We ran GGA-PBE on AlAs (space group I-4m2) (under +1.5% of biaxial strain in the (001) plane) and found that its lattice constant a is 4.114 angstrom and its lattice parameter c is 5.658 angstrom.
We ran GGA-PBE on orthorhombic TiNbSi4 (space group F222, no. 22) and found that its lattice constant a is 4.822 angstrom, its b-axis length is 8.337 angstrom, its lattice parameter c is 8.631 angstrom, its crystallographic density Dx is 4.845 g/cm³, its mean NN distance is 2.551 angstrom and its mean Nb–neighbor distance (10 nearest neighbors) is 2.707 angstrom.
When monoclinic W4MoS5Se5 (space group Cm, no. 8) is calculated with PBE+D3(BJ), the lattice constant a is 12.59 angstrom, the b-axis length is 3.221 angstrom and the lattice parameter c is 14.45 angstrom.
When trigonal Sn2S3Se (space group P3m1, no. 156) (under +1% of biaxial strain in the (0001) plane) is calculated with PBE+D3(BJ), the lattice constant a is 3.746 angstrom and the lattice parameter c is 11.65 angstrom.
We ran GGA-PBEsol on rhombohedral Ga3AlP2As2 (space group R3m, no. 160) and found that its lattice constant a is 3.926 angstrom and its lattice parameter c is 38.51 angstrom.
When substitutional Ni on the Co site in monoclinic H4CoO2Cl2 (space group C2/m, no. 12) (1 in 4) is calculated with r²SCAN (remark: doubtful: two programs disagree under PBEsol), the lattice constant a is 7.300 angstrom and the atomic volume change ΔΩ/Ω0 is -0.893 %.
We ran DFT-LDA on a two-dimensional structure of BiTaSe4 and found that its lattice constant a is 3.697 angstrom, its b-axis length is 6.864 angstrom, its mean NN distance is 2.602 angstrom, its thickness t measured between outermost atomic centres is 3.171 angstrom and its mean Ta–neighbor distance (6 nearest neighbors) is 2.569 angstrom.
When rhombohedral Sb2Te3 (space group R-3m, no. 166) is calculated with PBE+D3(BJ), the lattice constant a is 4.274 angstrom, the lattice parameter c is 29.82 angstrom, the crystallographic density Dx is 6.614 g/cm³, the mean NN distance is 3.035 angstrom and the mean interlayer distance is 9.940 angstrom. Measurements on it find a = 4.25 Å and a density of 6.5 g/cm³ (300 K).